r2SCAN+rVV10 gives the band of the Ge-Si stretch of SiH2 bonded to Cl and Ge (one mode per cell) at the reacting site after the step SiH2Cl2(g) → SiH2Cl* + Cl* (at neighbouring atoms of two dimers in one row (bare Ge and bare Ge)) on H/Si(001)-(2×1) (fully covered apart from the reacting sites) (simulation cell of 2.4 nm²) (remark: the product may have lower forms) a harmonic wavenumber of 342 cm-1 and a harmonic wavenumber with D in place of H of 332 cm-1.

HSE06 at r2SCAN's lattice gives a H_i-C_O pair in alpha-alumina [R-3c] (charge +3, C1 symmetry, local vibrational mode: the highest of 4, mainly a stretch of C-H) a harmonic wavenumber of 3345 cm-1.

RPBE predicts that interstitial H in 2H-MoS2 [P63/mmc] (2H polytype, at the measured lattice, charge 0, Cs symmetry, local vibrational mode: the highest of 3, mainly a stretch of S-H) has a harmonic wavenumber of 1944 cm-1.

rev-vdW-DF2 predicts that the band of the torsion of OH bonded to Si (mixed with the motion of the slab's own bonds; skeletal bend at Si bonded to four O; 5 modes per cell) on α-quartz SiO2(10-10) with 7.6 vicinal silanols per nm² (simulation cell of 1.3 nm²) (remark: such values missed their lab check in r2SCAN+rVV10; less sure, as it couples to atoms that were held) has a harmonic wavenumber (intensity-weighted mean) of 791 cm-1.

RPBE at r2SCAN's lattice gives a H_i-S_O pair in monoclinic hafnium oxide (charge -1, at a 3-fold site of O, C1 symmetry, local vibrational mode: the highest of 3) a harmonic wavenumber of 1628 cm-1.

PBEsol at r2SCAN's lattice gives a N_i-H_i pair in AlN (aluminum nitride) (charge -2, Cs symmetry, local vibrational mode: the highest of 4) a harmonic wavenumber (72-site cell, one k-point) of 1771 cm-1.

r2SCAN+rVV10 gives the band of the symmetric C-H stretch of CH3 bonded to N (3 modes per cell) at the reacting site after the step Hf(NEtMe)4 → Hf(NEtMe)3* + NEtMe* on bare (0001) facet of β-phase Si3N4 (simulation cell of 1.5 nm²) (remark: such values missed their lab check in r2SCAN+rVV10; the product may have lower forms) a harmonic wavenumber (intensity-weighted mean) of 2959 cm-1, an anharmonic wavenumber (Morse estimate) of 2827 cm-1 and a harmonic wavenumber with D in place of H of 2126 cm-1.

PBEsol at r2SCAN's lattice gives N_i in GaN (gallium nitride) (charge 0, Cs symmetry, local vibrational mode: the 2nd highest of 4, mostly of atoms other than the defect's N) a harmonic wavenumber of 774 cm-1.

RPBE at r2SCAN's lattice predicts that B on Si's site next to interstitial C in 4H-SiC [P63mc] (4H polytype, charge +1, Cs symmetry, local vibrational mode: the 3rd highest of 5) has a harmonic wavenumber of 1078 cm-1.

ωB97X-D3(BJ) predicts that gaseous SiF2 (name: silicon difluoride) has a harmonic wavenumber (mode 1 of 3 in ascending order) of 341 cm-1, a harmonic wavenumber (mode 2 of 3 in ascending order) of 857 cm-1 and a harmonic wavenumber (mode 3 of 3 in ascending order) of 868 cm-1.

ωB97X-D3(BJ) predicts that gaseous CrF2⁺ (quartet, cation of: chromium difluoride) has a harmonic wavenumber (mode 1 of 3 in ascending order) of 174 cm-1, a harmonic wavenumber (mode 2 of 3 in ascending order) of 815 cm-1 and a harmonic wavenumber (mode 3 of 3 in ascending order) of 896 cm-1.

HSE06 hybrid DFT predicts that a H_i-N_Ge pair in Ge (germanium) (at the measured lattice, charge 0, C3v symmetry, local vibrational mode: the 2nd highest of 4, a bend or wag of H across its bond to N, 2-fold degenerate) has a harmonic wavenumber (64-site cell, one k-point) of 1099 cm-1.